Task: estimate the DFT (PBEsol) result for SrTaF7 in No. 11.
Answer: atomic volume 13 Å3/atom

Task: estimate the PET-OMAD-S (machine-learned potential) result for In2GaS in No. 63 (biaxially strained by -2% in the (010) plane).
Answer: atomic volume 22 Å3/atom